Calculations on Al(N(CH3)2)3 adsorbed on Al-terminated RuAl(100) precovered with 11.2 F per nm² (1.61 nm² surface supercell) with r²SCAN+rVV10//rev-vdW-DF2 (remark: the same calculation in rev-vdW-DF2 missed its lab check on clean surfaces; the layer rearranges into a higher form than its reference, and a lower one may exist; the search may have missed a lower arrangement of the layer; it binds differently on the clean surface) yield a shift in adsorption energy vs. the clean surface (positive if weaker) of -0.50 eV.